4H-SiC (space group P63mc), C on Si's site next to C on Si's site, in its lowest form at each charge / DFT-HSE06 (remark: a charge isn't stable at this strain; not checked against measurements) / Fermi level above E_V at which the stable charge state changes between +2 and +1, for a hydrostatic volume change of -1.5% 0.150 eV / Fermi level above E_V at which the stable charge state changes between +2 and +1, with -2% biaxial strain in the (001) plane 0.103 eV